DFT results

Fm-3m Co2MnSi(110) on Pbam Bi2Al4O9(010) was studied in r²SCAN+rVV10, where its shortest interfacial contact distance equals 2.35 Å and its interface dipole potential step ΔV equals 1.22 eV.
Within r²SCAN+rVV10, Pmmn Ag3Sn(100) on F-43m SiC(111)B (remark: this method failed a lab check: work of separation) is found to have a W_sep of 2.71 J/m².